Simulation summary

Co3Fe4 (R-3m); DFT (r2SCAN); plasma frequency: 6.50 eV; rms Fermi velocity: 6.68 ×10⁵ m/s; resistivity times mean free path: 10.1 ×10⁻¹⁶ Ω m²; lowest plasma frequency: 6.30 eV; highest plasma frequency: 6.59 eV; resistivity times mean free path along best axis: 9.58 ×10⁻¹⁶ Ω m²
HgGeS (P3m1); r2SCAN+rVV10; electron density of states mass: 0.63 m_e; effective density of conduction states at 300 K: 1.3e+19 per cm³; distance to the next conduction band: 1.49 eV; hole mass: 0.42 m_e; hole density of states mass: 2.9 m_e; effective density of valence states at 300 K: 1.2e+20 per cm³
Ta6EuCs2Cl18 (R-3); r2SCAN+rVV10; site moments (Eu): 6.82 μB
iridarsenite (IrAs2) (P21/c); r2SCAN+SOC; valence spin splitting: 0.00 meV; valence spin splitting coefficient α: 0.00 eV Å; conduction spin splitting: 0.00 meV; conduction spin splitting coefficient α: 0.00 eV Å
PtRh3La2 (R-3m); DFT (r2SCAN); states at Fermi level with spin-orbit coupling: 0.56 per eV per atom; cohesive energy with spin-orbit coupling: 5.63 eV/atom
Y4Sb3Te (Pm-3m); r2SCAN+rVV10; plasma frequency: 3.42 eV; rms Fermi velocity: 7.47 ×10⁵ m/s; resistivity times mean free path: 31.4 ×10⁻¹⁶ Ω m²
PaBaRbO4 (I4mm); r2SCAN shifted to the HSE06 gap; refractive index at 589 nm (across c): 1.85; refractive index at 589 nm (along c): 1.93
CuSbS3 (R-3); r2SCAN+rVV10 shifted to the HSE06 gap; refractive index at 589 nm (across c): 4.08; refractive index at 589 nm (along c): 3.47